Simulation summary

We ran r²SCAN on YScSi$_{2}$O$_{7}$ (#5) and found that its strongest IR peak position is 915 cm-1, its integrated intensity of the strongest infrared absorption band is 2143 km/mol, its sum of infrared (IR) band intensities is 10125 km/mol and its max. polar LO freq. is 1128 cm-1.
When FeVO$_{4}$·H$_{2}$O (#2) is calculated with r2SCAN+U and HSE06, the strongest IR peak position is 661 cm-1, the integrated intensity of the strongest infrared absorption band is 1856 km/mol, the sum of infrared (IR) band intensities is 10812 km/mol and the max. polar LO freq. is 3585 cm-1.
When SrHfF$_{6}$ (#67) is calculated with r²SCAN, the strongest IR peak position is 462 cm-1, the integrated intensity of the strongest infrared absorption band is 434 km/mol, the sum of infrared (IR) band intensities is 2206 km/mol and the max. polar LO freq. is 581 cm-1.
We ran r2SCAN and HSE06 on Ba$_{2}$VS$_{3}$F$_{2}$ (#62) and found that its strongest IR peak position is 248 cm-1, its integrated intensity of the strongest infrared absorption band is 666 km/mol, its sum of infrared (IR) band intensities is 2495 km/mol and its max. polar LO freq. is 527 cm-1.
We ran r²SCAN on Dy$_{2}$OS$_{2}$ (#62) and found that its strongest IR peak position is 189 cm-1, its integrated intensity of the strongest infrared absorption band is 606 km/mol, its sum of infrared (IR) band intensities is 3338 km/mol and its max. polar LO freq. is 538 cm-1.
When Ti(SO$_{4}$)$_{2}$ (titanium disulfate) (#146) is calculated with r²SCAN, the strongest IR peak position is 914 cm-1, the integrated intensity of the strongest infrared absorption band is 4383 km/mol, the sum of infrared (IR) band intensities is 16741 km/mol and the max. polar LO freq. is 1387 cm-1.
When Bi2Se2S (R-3m) is calculated with r2SCAN+rVV10 and r2SCAN, the strongest IR peak position is 89 cm-1, the integrated intensity of the strongest infrared absorption band is 2591 km/mol, the sum of infrared (IR) band intensities is 3285 km/mol and the max. polar LO freq. is 249 cm-1.
We ran PBEsol+U on Ca6RuO8 (Fm-3m) and found that its strongest IR peak position is 334 cm-1, its integrated intensity of the strongest infrared absorption band is 4374 km/mol, its sum of infrared (IR) band intensities is 10219 km/mol and its max. polar LO freq. is 583 cm-1.
We ran r²SCAN on W$_{2}$O$_{3}$(PO$_{4}$)$_{2}$ (#62) and found that its strongest IR peak position is 929 cm-1, its integrated intensity of the strongest infrared absorption band is 5295 km/mol, its sum of infrared (IR) band intensities is 21089 km/mol and its max. polar LO freq. is 1253 cm-1.
When BaP$_{4}$Te$_{2}$ (#62) is calculated with r2SCAN+rVV10 and r2SCAN, the strongest IR peak position is 75 cm-1, the integrated intensity of the strongest infrared absorption band is 105 km/mol, the sum of infrared (IR) band intensities is 602 km/mol and the max. polar LO freq. is 486 cm-1.
We ran r²SCAN on Ba$_{4}$SrSn$_{5}$O$_{15}$ (#123) and found that its strongest IR peak position is 250 cm-1, its integrated intensity of the strongest infrared absorption band is 3388 km/mol, its sum of infrared (IR) band intensities is 19908 km/mol and its max. polar LO freq. is 796 cm-1.
We ran r²SCAN on Sr2Pt3O8 (C2/m) and found that its strongest IR peak position is 529 cm-1, its integrated intensity of the strongest infrared absorption band is 1284 km/mol, its sum of infrared (IR) band intensities is 6448 km/mol and its max. polar LO freq. is 651 cm-1.